Simulation summary

monoclinic LiV3Zn2O8 (space group C2/m)
functional: r2SCAN meta-GGA
magnetic moment per atom: 0.29 μB/atom

rhombohedral Co2Pd2Mn (space group R3m), ε_biax = -1.2% in the (0001) plane
functional: DFT (PBEsol)
remark: doubtful
magnetic moment per atom: 1.47 μB/atom

monoclinic CrTiCN (space group Cm), ε_biax = +2% in the (001) plane
functional: DFT (PBEsol)
magnetic moment per atom: 0.00 μB/atom

CoCuAl (space group P3m1)
functional: DFT (PBE)
magnetic moment per atom: 0.34 μB/atom